First-principles data

Compound; Space group; System; Method; Electronic DOS in a window of about ±0.2 eV centered on the Fermi energy [states/eV per atom]; Fermi velocity averaged over the Fermi surface [10⁵ m/s]; Near-EF spin polarization [%]; Elastic modulus C11 [GPa]; Elastic modulus C12 [GPa]; Elastic modulus C44 [GPa]
cubic ZrCo3; Pm-3m, #221; at the lattice parameters of ZrIr3; DFT-r2SCAN; 0.625; 2.382; -57.21; -11.46; 37.44; 32.18